Calculated properties

## gas-phase reaction BCl3(CO) → BCl3 + CO
ωB97M-V//PBE0-D3(BJ) results
remark: this method missed its lab check
bond strength as the dissociation enthalpy at T = 298 K: -20.3 kJ/mol
Gibbs free energy of reaction at 298 K and 1 bar: -63 kJ/mol
Gibbs free energy of reaction at 500 K and 1 bar: -92 kJ/mol
Gibbs free energy of reaction at 700 K and 1 bar: -121 kJ/mol

## amorphous oxide of In and Ga in the atomic ratio 1:1, Ga atom (neighbours O at 1.84, 1.88, 1.90 and 2.08 Å; nearest metal Ga at 2.85 Å; 2.0 Å from the defect) at an O vacancy (charge +1; the missing O was bonded to 1 In and 2 Ga; nearest metals Ga at 1.7 Å, Ga at 2.0 Å, In at 2.3 Å, In at 3.5 Å and In at 3.5 Å)
r²SCAN results
remark: a learned potential made the glass; this form is never the stable one in HSE06
integrated s spin density within the atom's PAW sphere: 0.041 electrons
l = 1 projected spin population in the atom's PAW augmentation sphere: 0.047 electrons
on-site d spin population (PAW sphere): 0.011 electrons

## atomic N adsorbed on 4H-SiC(0001), with one H on each top Si atom, coverage 1.02 per nm², reacted: NH (with H from the surface, on Si)
RPBE-D3//r2SCAN+rVV10 results
remark: not checked against measurements; other products may be lower
reaction energy for chemisorption from the gas, with reaction at the surface (negative = exothermic): -3.71 eV

## the reactant complex of the gas-phase oxidative addition IrCl3 + HCl → IrHCl4, triplet
r2SCAN-D4//ωB97X-D3(BJ) results
remark: not checked against measurements; strong spin-orbit coupling is left out
enthalpy at 298 K with respect to the infinitely separated reactants: -55.5 kJ/mol

## gas-phase dissociative ionization e⁻ + iPr-fmd → (CH3)2CHNCHN⁺ (rearranged) + iPr + 2 e⁻, parent molecule: the neutral radical of the N,N'-diisopropylformamidinato ligand
B2GP-PLYP-D3(BJ)//ωB97X-D3(BJ) results
remark: not checked against measurements
thermodynamic threshold energy at 0 K: 9.43 eV

## W impurity at the (112̄1) symmetric tilt boundary with [11̄00] tilt axis in hexagonal close-packed Ru, one solute atom per 0.84 nm²
RPBE results
remark: only its sign in r2SCAN was checked against measurements
Rice-Wang change in work of separation per solute atom, solute at its most stable site on either fracture surface (negative if embrittling): -0.13 eV

## aqueous conversion of [In(C2H3N3)(H2O)5]³⁺ (octahedral, singlet, ligand bound by 1 ring N, protonated at ring N) to [In(C2H3N3)(H2O)6]³⁺ (pentagonal bipyramidal, singlet, ligand bound by 1 ring N, protonated at ring N), balanced by liquid water; ligand, in any protonation state: 1,2,4-triazole
ωB97M-V/SMD//B3LYP-D4 with 12 explicit outer waters and a learned potential's vibrations results
remark: not checked against measurements; unsure by about 10 kJ/mol; a structure keeps a stray imaginary mode
standard-state Gibbs free energy change (25 °C): 8.0 kJ/mol

## B-doped SiGe (F-43m, 3.7×10²⁰ cm⁻³, 1.56% of Si sites substituted), ordered alloy, periodic array of neutral dopants, at the undoped r2SCAN lattice
r²SCAN results
remark: not checked against measurements
(E_VBM − EF)_SOC − (E_VBM − EF)_noSOC for the rigid-band pristine host with the same number of holes: 0.053 eV

## Pt in place of one Rh atom 1.2 Å below the Rh(110) surface
r2SCAN+rVV10 on rescaled rev-vdW-DF2 geometries results
remark: the same calculation in rev-vdW-DF2 missed its lab check on pure metals
substitutional energy of Pt at the Rh site (μ_Pt and μ_Rh from the pure solids): -0.19 eV
ΔE_seg (this site minus the equivalent site at 5.2 Å depth): -0.13 eV

## exchange reaction SiCl₄(g) + SiH₄(g) → SiHCl₃(g) + SiH₃Cl(g)
transition-state theory with Eckart tunneling on ωB97M-V//ωB97X-D3(BJ) results
remark: not checked against measurements
log₁₀ of the rate coefficient in cm³ molecule⁻¹ s⁻¹ at 100 °C in the high-pressure limit: -39.5
log₁₀ of the rate coefficient in cm³ molecule⁻¹ s⁻¹ at 200 °C in the high-pressure limit: -33.8
log₁₀ of the rate coefficient in cm³ molecule⁻¹ s⁻¹ at 300 °C in the high-pressure limit: -30.1
log₁₀ of the rate coefficient in cm³ molecule⁻¹ s⁻¹ at 400 °C in the high-pressure limit: -27.5

## clean tungsten (110) surface, reaction SiH2(NEt2)2 → SiH2(NEt2)* + NEt2* (SiH2(NEt2)2 = bis(diethylamino)silane) at a full inhibitor layer of (dimethylamino)trimethylsilane (bound by SiMe3(NMe2) → SiC5H14N* + ½ H2; 2.0 per nm²), 1.48 nm² cell
rev-vdW-DF2//r2SCAN+rVV10 results
remark: not checked against measurements; other bonds change too; the inhibitors move aside, over an unknown barrier; the top may be a constrained point on the way into the layer
ETS − E(separated reactants): 0.11 eV
change in transition-state energy due to the inhibitor (inhibited − uninhibited, most favorable site on each): 3.24 eV

## MoSi₂, (110) surface, C11b structure, unreconstructed
r2SCAN+rVV10 on rescaled PBEsol geometries results
remark: not checked against measurements
workfunction: 4.17 eV